When CuAu3Ag2Sn2 (Pn-3m) is calculated with DFT-PBEsol, the density of states within about 0.4 eV of the Fermi level is 0.243 states/eV per atom.
We ran SevenNet-l3i5 (machine-learned potential) on InAlO3 (R3c) and found that its bulk modulus is 167 GPa.